At the SevenNet-0 (machine-learned potential) level, WMoGeSi<sub>3</sub> (Amm2) shows a formation energy per atom of -0.38 eV per atom.

According to PET-OMat-S (machine-learned potential), a sheet of GeSb2Te4 (R3m) (1 layer) (remark: doubtful: it includes the strain energy of another functional's geometry) has a formation energy per atom of -0.10 eV per atom.

According to PBE+D3(BJ), a freestanding sheet of Bi<sub>2</sub>Sb<sub>2</sub>Se<sub>3</sub>Te<sub>3</sub> (Cm) (1L nanosheet) has a formation energy per atom of -0.16 eV per atom.

At the PBEsol level, In5P3Sb2 (R3m) shows a formation energy per atom of -0.10 eV per atom.

At the PBE level, Sn<sub>2</sub>GeSi<sub>3</sub>N<sub>8</sub> (Pm) (remark: doubtful) shows a formation energy per atom of -0.31 eV per atom.

At the PBE level, MgZnSe2 (P3m1) shows a formation energy per atom of -0.97 eV per atom.

At the optB88-vdW level, tetragonal FeTe (P4/nmm) (remark: doubtful: it includes the strain energy of another functional's geometry) shows a formation energy per atom of 0.11 eV per atom.

According to MACE-MPA-0 (machine-learned potential), LiGaVS<sub>4</sub> (Imma) has a formation energy per atom of -0.81 eV per atom.

According to LAK, B3 titanium carbide (remark: doubtful: it includes the strain energy of another functional's geometry) has a formation energy per atom of -0.31 eV per atom. Measurements on TiC (Fm-3m) find a formation enthalpy of -183.7 kJ/mol (298 K, composition close to stoichiometric).

At the PET-OMat-S (machine-learned potential) level, IrPt<sub>3</sub>GeSi<sub>3</sub> (Pm) shows a formation energy per atom of -0.63 eV per atom.

According to r2SCAN, GaAlO3 (R-3) (remark: doubtful: it includes the strain energy of another functional's geometry) has a formation energy per atom of -2.72 eV per atom.

At the LDA level, HfTa<sub>2</sub>C<sub>3</sub> (I4/mmm) (remark: doubtful: it includes the strain energy of another functional's geometry) shows a formation energy per atom of -0.85 eV per atom.

At the PBE level, ordered Ge<sub>0.25</sub>Si<sub>0.75</sub> (P2/m) shows a formation energy per atom of 0.02 eV per atom.

At the LDA level, zincblende indium antimonide (F-43m) (remark: doubtful: it includes the strain energy of another functional's geometry) shows a formation energy per atom of -0.06 eV per atom. In experiments on it, the formation enthalpy is -30.5 kJ/mol (cubic, 298 K).

At the PET-OMat-S (machine-learned potential) level, CdZn<sub>3</sub>Se<sub>2</sub>STe (Cmm2) shows a formation energy per atom of -0.62 eV per atom.

According to SevenNet-l3i5+D3(BJ) (machine-learned potential), a freestanding sheet of Pb<sub>3</sub>SnO<sub>4</sub> (Pm) (1L nanosheet) has a formation energy per atom of -1.12 eV per atom.

According to PBEsol, Mg<sub>2</sub>GeSiO<sub>6</sub> (Cc) has a formation energy per atom of -2.56 eV per atom.

At the PBE+rVV10L level, arsenic triselenide (C2/m) (remark: doubtful: it includes the strain energy of another functional's geometry) shows a formation energy per atom of -0.12 eV per atom. Experiment gives As2Se3 (phase not stated) a formation enthalpy of -103 kJ/mol (single crystal, 298.15 K, uncertainty 21 kJ/mol, direct synthesis calorimetry).

At the PBE level, Sr2TiSnO6 (I4/m) (remark: doubtful: it includes the strain energy of another functional's geometry) shows a formation energy per atom of -2.59 eV per atom.

At the PBEsol level, Hg<sub>2</sub>Mg<sub>5</sub>ZnS<sub>4</sub>Te<sub>4</sub> (P1) shows a formation energy per atom of -0.75 eV per atom.

According to PBE, ordered Si<sub>0.25</sub>Ge<sub>0.75</sub>O<sub>2</sub> (P3m1) has a formation energy per atom of -1.79 eV per atom.

At the PBE+D3(BJ) level, AlInGaSe<sub>2</sub>S (Cm) shows a formation energy per atom of -0.63 eV per atom.

At the PET-MAD-S 1.6 (machine-learned potential) level, a freestanding sheet of Pt<sub>3</sub>Se<sub>5</sub>S (R3) (1L nanosheet) (remark: doubtful: it includes the strain energy of another functional's geometry) shows a formation energy per atom of -0.43 eV per atom.

At the SCAN level, Li<sub>2</sub>TaNbO<sub>6</sub> (R3) (remark: doubtful: it includes the strain energy of another functional's geometry) shows a formation energy per atom of -2.94 eV per atom.